MgIn4Bi in Cmcm by r2SCAN → unscreened free-carrier plasma energy ħω_p 5.76 eV, minimum Drude plasma frequency over polarization directions 5.10 eV, lowest-energy plasmon 11.33 eV, negative of the ratio of the real to the imaginary part of the permittivity at 633 nm 1.3, solar absorptance of an opaque sample 16 %, light transmittance τ_v of a 10 nm layer 14 %
tetragonal Mg-In-Bi compound Mg2InBi in P4/mmm by r2SCAN+rVV10 → unscreened free-carrier plasma energy ħω_p 7.66 eV, minimum Drude plasma frequency over polarization directions 7.41 eV, lowest-energy plasmon 12.01 eV, negative of the ratio of the real to the imaginary part of the permittivity at 633 nm 0.50, solar absorptance of an opaque sample 23 %, light transmittance τ_v of a 10 nm layer 21 %
trigonal Fe-Ir compound FeIr2 in P-3m1 by r2SCAN → unscreened free-carrier plasma energy ħω_p 6.20 eV, minimum Drude plasma frequency over polarization directions 3.77 eV, negative of the ratio of the real to the imaginary part of the permittivity at 633 nm 0.64, solar absorptance of an opaque sample 25 %, light transmittance τ_v of a 10 nm layer 15 %, spectral width of the hyperbolic regime 0.00 eV
rhombohedral calcium yttrium magnesium telluride Ca3Y3MgTe8 in R-3m by r2SCAN+rVV10 → unscreened free-carrier plasma energy ħω_p 2.33 eV, minimum Drude plasma frequency over polarization directions 2.21 eV, lowest-energy plasmon 0.84 eV, interband transition threshold 1.10 eV, above-plasmon transparency window width 0.26 eV, solar absorptance of an opaque sample 75 %
SrPtGeSi in Cmcm by r2SCAN → unscreened free-carrier plasma energy ħω_p 4.74 eV, minimum Drude plasma frequency over polarization directions 2.94 eV, lowest-energy plasmon 15.40 eV, negative of the ratio of the real to the imaginary part of the permittivity at 633 nm 0.12, solar absorptance of an opaque sample 44 %, light transmittance τ_v of a 10 nm layer 39 %
LiHfSnS4 in Imma by r2SCAN → unscreened free-carrier plasma energy ħω_p 2.53 eV, minimum Drude plasma frequency over polarization directions 1.83 eV, lowest-energy plasmon 1.14 eV, above-plasmon transparency window width 0.61 eV, solar absorptance of an opaque sample 73 %, light transmittance τ_v of a 10 nm layer 60 %
monoclinic Hf-Pd-Au compound HfPdAu4 in C2/m by r2SCAN → unscreened free-carrier plasma energy ħω_p 3.87 eV, minimum Drude plasma frequency over polarization directions 3.63 eV, solar absorptance of an opaque sample 44 %, light transmittance τ_v of a 10 nm layer 26 %, spectral width of the hyperbolic regime 0.00 eV, mean interband ε″ (800–2500 nm) 37
orthorhombic Y-Zn-Sn compound Y6Zn5Sn in Cmmm by r2SCAN → unscreened free-carrier plasma energy ħω_p 2.73 eV, minimum Drude plasma frequency over polarization directions 2.27 eV, lowest-energy plasmon 12.89 eV, solar absorptance of an opaque sample 46 %, light transmittance τ_v of a 10 nm layer 22 %, spectral width of the hyperbolic regime 0.00 eV
tetragonal Zr2As3Se in P4mm by r2SCAN → unscreened free-carrier plasma energy ħω_p 4.80 eV, minimum Drude plasma frequency over polarization directions 1.23 eV, lowest-energy plasmon 18.98 eV, solar absorptance of an opaque sample 47 %, light transmittance τ_v of a 10 nm layer 21 %, spectral width of the hyperbolic regime 0.57 eV
rhombohedral Zr-V-Rh compound Zr2V3Rh in R-3m by r2SCAN → unscreened free-carrier plasma energy ħω_p 2.98 eV, minimum Drude plasma frequency over polarization directions 2.85 eV, lowest-energy plasmon 9.32 eV, negative of the ratio of the real to the imaginary part of the permittivity at 633 nm 0.33, solar absorptance of an opaque sample 36 %, light transmittance τ_v of a 10 nm layer 18 %
Ba2AuSn in P4/mmm by r2SCAN → unscreened free-carrier plasma energy ħω_p 4.01 eV, minimum Drude plasma frequency over polarization directions 2.42 eV, lowest-energy plasmon 9.45 eV, negative of the ratio of the real to the imaginary part of the permittivity at 633 nm 0.12, solar absorptance of an opaque sample 45 %, light transmittance τ_v of a 10 nm layer 33 %
tetragonal La2Pd4Ge3Si in P-4m2 by r2SCAN → unscreened free-carrier plasma energy ħω_p 4.59 eV, minimum Drude plasma frequency over polarization directions 3.15 eV, lowest-energy plasmon 12.81 eV, negative of the ratio of the real to the imaginary part of the permittivity at 633 nm 0.32, solar absorptance of an opaque sample 41 %, light transmittance τ_v of a 10 nm layer 36 %
tetragonal Y-Rh-Au-Al compound Y2RhAu3Al4 in P-4m2 by r2SCAN → unscreened free-carrier plasma energy ħω_p 4.43 eV, minimum Drude plasma frequency over polarization directions 3.28 eV, lowest-energy plasmon 13.15 eV, negative of the ratio of the real to the imaginary part of the permittivity at 633 nm 0.44, solar absorptance of an opaque sample 39 %, light transmittance τ_v of a 10 nm layer 37 %
Y6Ag5 in Immm by r2SCAN → unscreened free-carrier plasma energy ħω_p 3.16 eV, minimum Drude plasma frequency over polarization directions 2.41 eV, lowest-energy plasmon 11.47 eV, negative of the ratio of the real to the imaginary part of the permittivity at 633 nm 0.55, solar absorptance of an opaque sample 39 %, light transmittance τ_v of a 10 nm layer 49 %
orthorhombic La-Cu-Zn compound LaCuZn in Pnma by r2SCAN → unscreened free-carrier plasma energy ħω_p 2.98 eV, minimum Drude plasma frequency over polarization directions 2.61 eV, lowest-energy plasmon 12.30 eV, negative of the ratio of the real to the imaginary part of the permittivity at 633 nm 0.53, solar absorptance of an opaque sample 34 %, light transmittance τ_v of a 10 nm layer 28 %
orthorhombic V-Ru-Rh compound V3Ru3Rh2 in Pmmm by r2SCAN → unscreened free-carrier plasma energy ħω_p 5.53 eV, minimum Drude plasma frequency over polarization directions 5.02 eV, lowest-energy plasmon 9.98 eV, solar absorptance of an opaque sample 31 %, light transmittance τ_v of a 10 nm layer 8 %, spectral width of the hyperbolic regime 0.00 eV
rhombohedral Mg2SbN in R-3m by r2SCAN → unscreened free-carrier plasma energy ħω_p 6.39 eV, minimum Drude plasma frequency over polarization directions 0.30 eV, lowest-energy plasmon 16.42 eV, interband transition threshold 0.62 eV, negative of the ratio of the real to the imaginary part of the permittivity at 633 nm 0.03, solar absorptance of an opaque sample 42 %
orthorhombic Au-Ga-Al compound Au3Ga2Al in Pmmn by r2SCAN → unscreened free-carrier plasma energy ħω_p 6.35 eV, minimum Drude plasma frequency over polarization directions 6.16 eV, lowest-energy plasmon 11.94 eV, negative of the ratio of the real to the imaginary part of the permittivity at 633 nm 0.29, solar absorptance of an opaque sample 29 %, light transmittance τ_v of a 10 nm layer 13 %
MgPd2Te in P4/mmm by r2SCAN → unscreened free-carrier plasma energy ħω_p 6.12 eV, minimum Drude plasma frequency over polarization directions 5.59 eV, lowest-energy plasmon 14.85 eV, negative of the ratio of the real to the imaginary part of the permittivity at 633 nm 0.13, solar absorptance of an opaque sample 41 %, light transmittance τ_v of a 10 nm layer 37 %
WPd2Pt3 in P2/m by r2SCAN → unscreened free-carrier plasma energy ħω_p 5.66 eV, minimum Drude plasma frequency over polarization directions 3.46 eV, negative of the ratio of the real to the imaginary part of the permittivity at 633 nm 0.24, solar absorptance of an opaque sample 28 %, light transmittance τ_v of a 10 nm layer 13 %, spectral width of the hyperbolic regime 0.00 eV
orthorhombic niobium iron boride Nb3FeB7 in Cmcm by r2SCAN → unscreened free-carrier plasma energy ħω_p 3.45 eV, minimum Drude plasma frequency over polarization directions 3.12 eV, lowest-energy plasmon 23.63 eV, negative of the ratio of the real to the imaginary part of the permittivity at 633 nm 0.30, solar absorptance of an opaque sample 36 %, light transmittance τ_v of a 10 nm layer 21 %
tetragonal Hf-Ir-Au compound Hf2IrAu3 in P4mm by r2SCAN → unscreened free-carrier plasma energy ħω_p 3.57 eV, minimum Drude plasma frequency over polarization directions 2.31 eV, lowest-energy plasmon 12.27 eV, solar absorptance of an opaque sample 53 %, light transmittance τ_v of a 10 nm layer 25 %, spectral width of the hyperbolic regime 0.00 eV
Sr2AuGaP in P21/m by r2SCAN+rVV10 → unscreened free-carrier plasma energy ħω_p 2.63 eV, minimum Drude plasma frequency over polarization directions 1.24 eV, lowest-energy plasmon 11.00 eV, solar absorptance of an opaque sample 59 %, light transmittance τ_v of a 10 nm layer 46 %, spectral width of the hyperbolic regime 0.40 eV
tetragonal Ca-Pt-In compound CaPt4In6 in I-42m by r2SCAN → unscreened free-carrier plasma energy ħω_p 2.83 eV, lowest-energy plasmon 11.56 eV, solar absorptance of an opaque sample 51 %, light transmittance τ_v of a 10 nm layer 18 %, spectral width of the hyperbolic regime 0.00 eV, mean interband ε″ (800–2500 nm) 13
GdNi2Ga3 in P6/mmm by r2SCAN → unscreened free-carrier plasma energy ħω_p 4.65 eV, minimum Drude plasma frequency over polarization directions 4.21 eV, lowest-energy plasmon 15.10 eV, negative of the ratio of the real to the imaginary part of the permittivity at 633 nm 0.07, solar absorptance of an opaque sample 45 %, light transmittance τ_v of a 10 nm layer 33 %
L21 Mn2TiSi by r2SCAN → unscreened free-carrier plasma energy ħω_p 3.19 eV, lowest-energy plasmon 21.08 eV, solar absorptance of an opaque sample 49 %, light transmittance τ_v of a 10 nm layer 16 %, mean interband ε″ (800–2500 nm) 18
hexagonal Yb-Ga compound YbGa2 in P6/mmm by r2SCAN → unscreened free-carrier plasma energy ħω_p 4.98 eV, minimum Drude plasma frequency over polarization directions 4.38 eV, lowest-energy plasmon 13.51 eV, solar absorptance of an opaque sample 38 %, light transmittance τ_v of a 10 nm layer 20 %, spectral width of the hyperbolic regime 0.00 eV
Sc6Ge2SiSe3 in C2/m by r2SCAN → unscreened free-carrier plasma energy ħω_p 2.52 eV, minimum Drude plasma frequency over polarization directions 2.29 eV, lowest-energy plasmon 17.46 eV, solar absorptance of an opaque sample 56 %, light transmittance τ_v of a 10 nm layer 36 %, spectral width of the hyperbolic regime 0.00 eV
hexagonal Ti4InGeC2 in P-6m2 by r2SCAN → unscreened free-carrier plasma energy ħω_p 3.61 eV, minimum Drude plasma frequency over polarization directions 2.62 eV, lowest-energy plasmon 16.00 eV, solar absorptance of an opaque sample 47 %, light transmittance τ_v of a 10 nm layer 25 %, spectral width of the hyperbolic regime 0.00 eV
orthorhombic Co3B (tricobalt boride) in Pnma by r2SCAN → unscreened free-carrier plasma energy ħω_p 3.09 eV, minimum Drude plasma frequency over polarization directions 2.91 eV, negative of the ratio of the real to the imaginary part of the permittivity at 633 nm 0.21, solar absorptance of an opaque sample 36 %, light transmittance τ_v of a 10 nm layer 19 %, mean interband ε″ (800–2500 nm) 59
orthorhombic Tb-Tl compound Tb3Tl5 in Cmcm by r2SCAN → unscreened free-carrier plasma energy ħω_p 3.20 eV, minimum Drude plasma frequency over polarization directions 3.03 eV, lowest-energy plasmon 11.28 eV, negative of the ratio of the real to the imaginary part of the permittivity at 633 nm 0.25, solar absorptance of an opaque sample 38 %, light transmittance τ_v of a 10 nm layer 22 %
Ti4ZnInO2 in P-6m2 by r2SCAN → unscreened free-carrier plasma energy ħω_p 2.80 eV, minimum Drude plasma frequency over polarization directions 2.70 eV, lowest-energy plasmon 14.30 eV, negative of the ratio of the real to the imaginary part of the permittivity at 633 nm 0.07, solar absorptance of an opaque sample 41 %, light transmittance τ_v of a 10 nm layer 23 %